Computed values

hexagonal La2O3 [P-3m1], Si on La's site, charge +1, nearly C3v symmetry, local vibrational mode: the highest of 3, 2-fold degenerate; PBEsol at r2SCAN's lattice (remark: its lab check passed, but had no case like this); harmonic wavenumber: 841 cm-1
aqueous cleavage of the Si-O bond of Si(OH)F2-OH by HO2⁻ (keeping its O-O bond), 3 additional explicit water molecules, 1 M etchant, associative mechanism; ωB97M-V/SMD//B3LYP-D4 (remark: this method missed its lab check); Gibbs energy barrier at 25 °C (largest rise from the reactants or any minimum reached first, even off the path): 91.2 kJ/mol; log10 of the Eyring rate per bond in s⁻¹ (25 °C, 1 mol/L of etchant): -3.2; log10 of the second-order Eyring rate constant per bond in L mol⁻¹ s⁻¹ (25 °C, dilute limit): 6.3
a-In–Ga–Zn–O with cation ratio In:Ga:Zn = 2:1:1, In atom (with a share of the trapped electrons; neighbours O at 2.14, 2.23, 2.23 and 2.54 Å; nearest metal Ga at 2.80 Å; 1.75 Å from the defect) at an O vacancy with one H 2.1 Å away (charge -1; as H on metal; the missing O was bonded to 2 In and 1 Ga; the metals nearest to the vacant site are Ga at 1.5 Å, In at 1.7 Å, In at 2.3 Å, Ga at 3.8 Å and In at 3.9 Å); LAK ΔSCF on r2SCAN geometries (remark: not checked against measurements; a learned potential made the glass; metals trap two of the electrons, and in HSE06 such forms are almost never as stable as charge +1; without the cell's charged background, about 0.2 eV higher per unit of positive charge); core-level In 3d binding-energy shift (relative to its element's mean in the defect-free film): -0.16 eV
dissociation of adsorbed MoO₂F₂ into adsorbed MoO₂F and F on O-precovered Mo(110) (10.7 O atoms per nm²), lateral cell area: 1.12 nm²; harmonic transition-state theory on RPBE//rev-vdW-DF2 (remark: the layer rearranges into a higher form than its reference, and a lower one may exist; the layer has a lower arrangement that the search missed); log10 of the forward rate constant in s⁻¹ (200 °C): 8.8; log10 of the forward rate constant in s⁻¹ (300 °C): 9.4; log10 of the forward rate constant in s⁻¹ (400 °C): 9.8
Zn-on-Hf substitutional defect near the amorphous HfO₂/amorphous InGa₃Zn₂O₈ heterointerface, layer: amorphous HfO₂, distance from interface 1: 1.0 Å, bonded atoms: 5 O; HSE06 (remark: one site in one model; a metastable level; not converged with the cell's size; this method missed its lab check; includes rebonding); vertical level above valence band of amorphous InGa3Zn2O8 (charge -1 to -2): 3.53 eV; relaxation energy after the vertical transition (charge -1 to -2): 2.08 eV; mass-weighted displacement ΔQ between the charge states (-1/-2): 10.4 amu^½ Å
one He atom on free-standing monolayer h-BN with a nearest-neighbour vacancy pair, at the equilibrium physisorption geometry; r2SCAN+rVV10; distance from the sheet's mid-plane: 2.99 Å; lateral distance from the defect's centre: 0.22 Å; Bader charge of He: 0.00 e; shortest distance from the guest He to the sheet's N: 3.38 Å; shortest distance from the guest He to the sheet's B: 3.58 Å; largest displacement of an atom of the sheet: 0.02 Å
clean Cu(110) surface, band of the symmetric N-C stretch of CH3 bonded to N (one mode per cell) at the reacting site after the step SiMe3(NMe2) → SiMe3* + NMe2*, A_cell = 1.1 nm²; r2SCAN+rVV10 (remark: the product may have lower forms); mean length of the stretching bonds: 1.462 Å; Cartesian force constant between the bond's two atoms (along the bond): 18.6 eV/Å²
α-GaN, In_Ga-Fᵢ associate, charge -1, Cs symmetry, local vibrational mode: the highest of 7 found about its light atoms, mostly of atoms other than the defect's F; r²SCAN (remark: further local modes may be missing); isotope shift of the harmonic wavenumber (¹⁵N in place of ¹⁴N at an N 2.32 Å from the defect's F): -24.1 cm-1
bare Co(0001), surface Co atom (bonded to 9 Co, and to C of the adsorbate; level with the adsorbate-free surface's top heavy atom) beside intact adsorbed RuCp2, coverage 1.19 per nm²; PBEsol ΔSCF on r2SCAN+rVV10 geometries (remark: its lab check passed, but had no case like this; partly dissociated, with a bond stretched by over 18%; at best metastable, as a reacted form is lower; about the mean of a spin-split line); core-level Co 2p3/2 binding-energy shift (relative to the substrate's own line): -0.20 eV
ordered In₀.₂₅Al₀.₇₅As [P4̄3m, #215], N_As, ordered alloy, at the chemical-potential limit that minimizes the defect formation energy, μ_N = -2.01 eV and μ_As = 0 eV referenced to the elements; r2SCAN with HSE06 band edges (remark: not checked against measurements); formation energy with Fermi level at valence band top (charge 0): 2.51 eV; formation energy with Fermi level at valence band top (charge -1): 4.70 eV; formation energy with Fermi level at valence band top (charge -2): 6.71 eV; formation energy with Fermi level in mid gap: 2.51 eV
diffusion of the pair of substitutional P and a vacancy on Al sites along the Σ5 (310)[001] symmetric tilt grain boundary in CsCl-type IrAl; RPBE (remark: not checked against measurements); migration barrier (along [001]): 1.40 eV
a-In–Ga–Zn–O with cation ratio In:Ga:Zn = 1:2:1, O atom (neighbours Ga at 1.85 Å (which has 4 O), Zn at 1.91 Å (4 O), In at 2.18 Å (6 O)), quenched, defect-free, sample ID 8; r2SCAN ΔSCF (remark: not checked against measurements; a learned potential made the glass); core-level O 1s binding-energy shift (relative to its element's mean in the defect-free film): -0.09 eV
amorphous form of InGaZnO₄, O atom (bonded to 1 In, 2 Ga and 1 Zn; 3.53 Å from the defect) at an O vacancy with one H 3.5 Å away (charge -1; as H on metal; the missing O was bonded to 3 In and 1 Ga; the metals nearest to the vacant site are In at 1.6 Å, In at 1.8 Å, In at 2.2 Å, Zn at 3.5 Å and Ga at 3.6 Å); r²SCAN (remark: not checked against measurements; a learned potential made the glass; metals trap two of the electrons, and in HSE06 such forms are almost never as stable as charge +1; without the cell's charged background, about 0.2 eV higher per unit of positive charge; with the core hole its sign may differ); initial-state O 1s binding-energy shift (relative to its element's mean in the defect-free film): -0.04 eV; initial-state O 1s binding-energy shift (relative to the same atom without the defect): 0.16 eV
reconstructed OH-terminated amorphous Al₂O₃ surface with 5.4 HCl/nm² added, recoil ejection of AlCl3 from the surface, surface-normal impulse toward the vacuum on all of AlCl₃, linked to the slab by 1 Al–O bond, its Al located 1.57 Å below the uppermost atom, 1.11 nm² cell at 0 K; r2SCAN molecular dynamics (remark: not checked against measurements; may be off, as the trajectory didn't conserve energy well; a learned potential made the glass); outward kinetic energy left to the AlCl3 once it has escaped (estimated after a recoil of 5.273 eV): 0.02 eV
cubic Y₂O₃, Sb_Y, charge +1, spin 1/2, on the Y site with 6 O at a mean 2.28 Å, about C3 symmetry, nucleus: O with 1 Sb at 2.22 Å and 3 Y at 2.29 to 2.35 Å, 2.22 Å from the atom with the most spin, mean of 3 alike; r2SCAN on HSE06 geometries (remark: this charge is never the stable one); quadrupole coupling eQVzz/h of ¹⁷O: -4.01 MHz; net spin on the atom (in its Voronoi cell): 0.117 electrons
pristine InP(110), etch step *PH + HCl(g) → Cl (on 1 In) + *PH-H (HCl splitting its H-Cl bond; once the site has reacted with 1 HCl), 1.47 nm² slab model; r2SCAN+rVV10 (remark: charges from the smooth valence density); Bader charge of the reacting In atom at the transition state: 1.01 e; Bader charge of the reacting P atom at the transition state: -0.15 e; Bader charge of the reacting Cl atom at the transition state: -0.49 e; Bader charge of the reacting H atom at the transition state: 0.19 e
the transition state of the gas-phase protolysis InHCl2 + H2 → InH2Cl + HCl, singlet path; ωB97X-D3(BJ); magnitude of the imaginary frequency: 1138 cm-1; In-H distance (additional bond between the two reactants): 2.09 Å; In-H Mayer bond order (additional bond between the two reactants): 0.14; total Hirshfeld charge on the first reactant's atoms: 0.01 e
zinc-blende InAs, Cr_In, charge state +1, 2 unpaired electrons, free-carrier scattering neglected, defect concentration 1 × 10²⁰ cm⁻³; HSE06 (partly with r2SCAN force constants) + T-matrix and Boltzmann transport (remark: the same calculation in r2SCAN missed its lab check on dopants that give free carriers; leaves out scattering by the defect's spin or reorientation); mean phonon-defect scattering rate from the mass change alone (0.5 THz): 0.016 ns⁻¹; mean phonon-defect scattering rate from the mass change alone (1 THz): 0.35 ns⁻¹; mean phonon-defect scattering rate from the mass change alone (1.5 THz): 4.0 ns⁻¹; mean phonon-defect scattering rate from the mass change alone (2 THz): 24 ns⁻¹
N impurity in a Σ5(001) twist boundary of FCC Ir, interstitial site, solute coverage 1.35 atoms/nm²; LAK + Landauer transport (remark: the same calculation in r2SCAN missed its lab check on pure metals' clean boundaries; may not be converged); specific resistance added to the clean boundary's: -0.005 fΩ m²; specific resistance: 0.618 fΩ m²; mean electron reflection probability: 55.2 %; Landauer conductance per area: 0.8927 ×10¹⁵ S/m²
a-SiO₂ terminated by OSi(CH3)3 (2.1 nm⁻²) and OH (2.1 nm⁻²), F atom (bonded to Mo; one of 6 alike) of intact adsorbed MoF6, adsorbed at an areal density of 0.69/nm²; PBEsol ΔSCF on r2SCAN+rVV10 geometries (remark: its lab check passed, but had no case like this; one small patch, and a learned potential made the glass; the surface is metastable, as it has a lower form; at best metastable, as a reacted form is lower; less sure, as electrons probably drifted into a level that the hole pulls down); core-level F 1s binding energy (from the vacuum level of the adsorbate-free surface, calibrated to one measured line): 690.79 eV
RhCl(CO)₂* → Rh(CO)₂* + Cl* on Rh(211) with 5.6 × 10¹⁴ Cl atoms/cm² present beforehand, lateral cell area: 1.07 nm²; harmonic transition-state theory on r2SCAN+rVV10//rev-vdW-DF2 (remark: the same calculation in rev-vdW-DF2 missed its lab check on clean surfaces' barriers; any barrier to entering the layer is left out; no saddle, and the path may rise further; the slab's lower magnetic state isn't used; may be too fast, as any rise to the separated fragments isn't counted); log10 of the reaction probability per collision from the gas (300 °C, if the layer doesn't block it): 0.0
Ge(100)(2×1) with two H atoms per dimer (one on each Ge), etch step (*Ge)2(*GeH)Ge(NH2) + H2O(g) → (*Ge)2Ge(NH2)(OH) + *GeH2 (H2O breaking the Ge-Ge dimer bond), 1.28 nm² slab model; r2SCAN+rVV10; Ge-O distance at the transition state (a bond that the reaction forms): 2.33 Å; Ge-H distance at the transition state (a bond that the reaction forms): 2.32 Å; O-H distance at the transition state (a bond that the reaction breaks): 0.99 Å; Ge-Ge distance at the transition state (a bond that the reaction breaks): 3.37 Å
ordered Hf₀.₅Zr₀.₅O₂ [Pc, #7], F_O-Hᵢ associate, 1Hf+2Zr-coordinated O site (mean 2.11 Å), net spin polarization 1 μB in the +1 charge state and 0 μB in the 0 charge state, 0 state taken in its metastable configuration; r²SCAN (remark: one charge is never the lowest (negative U); such energies were too low in their lab check); vertical photoionization energy (electron release from charge 0): 1.32 eV
a-In–Ga–Zn–O with cation ratio In:Ga:Zn = 4:1:1, In atom (neighbours O at 2.04, 2.09, 2.11, 2.21 and 2.38 Å; nearest metal Zn at 3.13 Å; 2.57 Å from the defect) at interstitial H (charge +1; as a hydroxyl; nearest metals In at 2.6 Å, In at 2.7 Å, In at 2.7 Å, In at 3.0 Å and In at 3.1 Å); r2SCAN ΔSCF (remark: not checked against measurements; a learned potential made the glass; without the cell's charged background, about 0.2 eV higher per unit of positive charge); core-level In 3d binding-energy shift (relative to its element's mean in the defect-free film): 0.35 eV